Simulation summary

* InGaZnO4 in a low-density amorphous state at 4.75 g/cm³, O atom (bonded to 2 Ga and 1 Zn; 3.52 Å from the defect) at an O vacancy (charge +2; the missing O was bonded to 1 In, 1 Ga and 1 Zn; nearest metals In at 2.4 Å, Zn at 2.5 Å, Ga at 3.0 Å, Ga at 3.4 Å and Zn at 3.8 Å): r²SCAN (remark: such values missed their lab check; a learned potential made the glass; includes a lasting rearrangement of the glass) oxygen-17 quadrupolar coupling C_Q 5.93 MHz, electric-field-gradient (EFG) asymmetry η 0.31